Simulation summary

At the DFT-HSE06 level, the CdZn2O3(010) surface (Cc, monoclinic) (15.1 Å film) shows a theoretical E_g of 1.94 eV.